Cr₂AlB (P6₃/mmc), +0.8% [11-20] uniaxial strain; DFT (PBEsol); calculated band gap: 0.00 eV
cesium niobate (CsNbO₃) (P4mm), fixed TlNbO₃ cell; evGW0@PBEsol; calculated band gap: 3.62 eV
BaYSe₂F (P4/mmm); DFT-LDA; calculated band gap: 1.30 eV
LiO₈ (C2), -2.4% isotropic strain within the (001) plane; r2SCAN meta-GGA; calculated band gap: 0.00 eV
Sn₂ZrS₃Se₃ (P3m1), under 2 GPa pressure; DD-PBE0; calculated band gap: 1.03 eV
SnGeS3 (R-3); TASK; calculated band gap: 0.72 eV [experiment: SnGeS3 (monoclinic): band gap = 2.23 eV]
CsRbAu₂O₄ (Amm2), under 1 GPa pressure; DFT (PBEsol); calculated band gap: 1.51 eV
AlBN₂ (P-4m2), -4.5% [100] uniaxial strain; rVV10; calculated band gap: 2.27 eV
Hf3Se2 (I4/mmm), +0.5% uniaxial strain along [110]; r2SCAN+D3(BJ); calculated band gap: 0.00 eV
SrMg2N2 (P-3m1), -1% biaxial strain in the (0001) plane; TPSS; calculated band gap: 1.95 eV
InGa4Al3Sb8 (R3m); HSE06 hybrid DFT; calculated band gap: 0.76 eV
Ta3NbN4O4 (P1); DFT-LDA; calculated band gap: 1.70 eV